PET-OMat-S (machine-learned potential) gives orthorhombic GaInS2 [#31] ([010] axis strained uniaxially by -0.8%) (remark: doubtful: it relaxed to a cell whose proportions differ from the given one's by over 8%) a mean lattice thermal conductivity at 300 K of 6.724 W/(m K) and a mean lattice thermal conductivity at 300 K with a single isotope of each element of 6.753 W/(m K).